Calculated properties

r2SCAN+rVV10 gives Mg$_4$Cd$_4$S$_4$TeSe$_3$ (space group No. 44) (remark: doubtful: it includes the strain energy of another functional's geometry) a mixing enthalpy with respect to Pmm2 MgCdSSe and Pmm2 MgCdSTe of 6.173 meV/atom.